{"compound": "wurtzite GaN", "space_group": "P63mc", "system": "Ca on Ga's site next to a vacancy of Ga, net spin 2 μB at charge -2 and 1 μB at charge -3", "method": "HISS", "remark": "one charge is never the lowest (negative U); the pair isn't bound at some charges; this method missed its lab check", "(2-/3-) charge transition level above the VBM [eV]": 2.48, "(2-/3-) charge transition level below the CBM [eV]": 1.58}
{"compound": "crystalline GaP (F-43m) containing 6.25 Si_Ga impurities per hundred Ga sites (1.5×10²¹ cm⁻³)", "system": "periodic array of neutral dopants, at the undoped r2SCAN lattice, no spin-orbit coupling", "method": "r²SCAN", "remark": "not checked against measurements", "Fermi energy measured from the bottom of the conduction band for rigid filling of the undoped host bands with as many electrons [eV]": 0.309, "N(EF) of the undoped host with rigid bands filled to the same electron concentration [per eV per cm³]": 9.7e+21}
{"compound": "Ir(111), with a quarter layer of O in fcc hollows (2×2)", "system": "N atom (bonded to 2 H and C, and to Ir of the surface; donating 2 H bonds to O) of intact adsorbed MeNH2, coverage 0.98 per nm²", "method": "r2SCAN ΔSCF on r2SCAN+rVV10 geometries", "remark": "not checked against measurements", "core-level N 1s binding-energy shift (relative to N bonded to 2 H and C in gaseous MeNH2, after adding the adsorbate-free surface's work function) [eV]": 0.46, "initial-state part of the N 1s shift (relative to N bonded to 2 H and C in gaseous MeNH2, after adding the adsorbate-free surface's work function) [eV]": 3.74, "final-state (screening) part of the N 1s shift (relative to N bonded to 2 H and C in gaseous MeNH2, after adding the adsorbate-free surface's work function) [eV]": -3.28}
{"compound": "self-supported h-BN sheet one atomic layer thick", "system": "one impact of a neutral 50 eV Ar atom, incident at 30° from the normal, on a line that passes 1.61 Å from B at the top and 0.39 Å from N at the top, slab at 0 K, at the moment of the greatest force on the projectile", "method": "PBEsol on r2SCAN geometries", "remark": "not checked against measurements; one trajectory, not a mean", "potential energy referenced to the undisturbed surface and a distant projectile [eV]": 15.53}
{"compound": "gas-phase dissociative electron attachment e⁻ + SeMePh → SeMe + Ph⁻", "method": "PBE0-D3(BJ)//ωB97X-D3(BJ)", "remark": "not checked against measurements", "thermodynamic threshold (T = 0 K) [eV]": 2.20}
{"compound": "Mo(CO)6 on aminated m-HfO2(001) with 3.8 nm⁻² of bridging NH2 and 3.8 nm⁻² of bridging OH", "system": "coverage 0.95 per nm², intact", "method": "r2SCAN+rVV10", "remark": "the surface is metastable, as it has a lower form", "surface preparation energy (distortion to the adsorption geometry) [eV]": 0.02, "adsorbate preparation energy [eV]": 0.01, "interaction energy of the strained adsorbate and surface in the distortion/interaction analysis [eV]": -0.67, "nonlocal dispersion component of E_ads [eV]": -0.46}
{"compound": "amorphous SiO2 on amorphous InGaZnO4 (model 2)", "system": "O atom (bonded to 1 Al at 1.76 Å and 2 Zn at 1.91 to 1.95 Å; bonded to the added Al; 5.5 Å into the amorphous InGaZnO4 from the other interface) at Al on Ga's site with added H (charge +1; 6.3 Å into the amorphous InGaZnO4 from the interface) in a stack", "method": "HSE06 ΔSCF", "remark": "atoms' shifts narrowly missed their lab check; one small model of the interface; includes a wider rearrangement of the stack", "O 1s binding energy shift with respect to the same atom without the defect [eV]": 0.04}
{"compound": "reaction TiF4(g) + 4 SiH2Cl2(g) → TiSi2(s) + 2 SiF2(g) + 8 HCl(g), per TiF4 consumed", "method": "r2SCAN+rVV10//rev-vdW-DF2", "remark": "this method missed its lab check, putting depositions too far uphill", "ΔEel for the reaction [eV]": 8.85, "Gibbs free energy of reaction at 200 °C and 1 bar partial pressure of each gas [eV]": 5.55, "Gibbs free energy of reaction at 300 °C and 1 bar partial pressure of each gas [eV]": 4.91, "Gibbs free energy of reaction at 400 °C and 1 bar partial pressure of each gas [eV]": 4.27}
{"compound": "ZnInGaO4", "space_group": "R3m", "system": "strontium at the indium position (Sr_In), ordered model, charge -1, no free-carrier scattering, 1e20 defects/cm³", "method": "HSE06 (partly with r2SCAN force constants) + T-matrix and Boltzmann transport", "remark": "the same calculation in r2SCAN missed its lab check on dopants that give free carriers; the defect's scattering is probably a little low; the real, disordered material conducts heat much less well", "⟨τph-def⁻¹⟩ at 0.5 THz [ns⁻¹]": 0.0061, "⟨τph-def⁻¹⟩ at 1 THz [ns⁻¹]": 0.086, "⟨τph-def⁻¹⟩ at 1.5 THz [ns⁻¹]": 0.41, "⟨τph-def⁻¹⟩ at 2 THz [ns⁻¹]": 19, "⟨τph-def⁻¹⟩ at 3 THz [ns⁻¹]": 28, "⟨τph-def⁻¹⟩ at 4 THz [ns⁻¹]": 10}
{"compound": "substitutionally In-doped w-CdSe (P6₃mc), In_Cd at 2.78% site fraction of the Cd sublattice, 4.9×10²⁰ cm⁻³", "system": "periodic array of neutral dopants, at the undoped r2SCAN+rVV10 lattice, no spin-orbit coupling", "method": "LAK on r2SCAN geometries", "remark": "not checked against measurements", "EF − EC (undoped host with the same number of electrons in jellium) [eV]": 1.017}
{"compound": "(111) AlN surface", "space_group": "F-43m", "system": "20.2 Å slab, relaxed in the 1×1 cell, cut between atomic planes 1.89 Å apart, with Al outermost on one side and N on the other, on the side cut with Al outermost, for the N atom 0.62 Å below the outermost atom", "method": "r²SCAN", "remark": "may depend on the slab's thickness", "out-of-plane displacement Δz from the bulk site (positive outward) [Å]": 0.01, "lateral atomic relaxation from the bulk-truncated position [Å]": 0.00, "Bader charge [e]": -2.55, "closest N-Al contact [Å]": 1.888, "atomic moment μat [μB]": 0.03}
{"compound": "a-In–Ga–Zn–O with cation ratio In:Ga:Zn = 1:1:4", "system": "Zn atom (bonded to 5 O; 2.41 Å from the defect) at interstitial H (charge +1; as a hydroxyl; nearest metals Zn at 2.4 Å, Zn at 2.4 Å, Zn at 2.4 Å, Zn at 2.6 Å and In at 2.7 Å)", "method": "r²SCAN", "remark": "such values missed their lab check; a learned potential made the glass; includes a lasting rearrangement of the glass", "C_Q (e²qQ/h) of ⁶⁷Zn [MHz]": 14.1, "asymmetry parameter η of the electric field gradient tensor": 0.43}